- RuO2(110) [P4_2/mnm]/Sr3Ti2O7(001) [I4/mmm] stack: r2SCAN+rVV10 minimum distance across the interface d_min 1.85 Å, dipole potential step across the interface 2.09 eV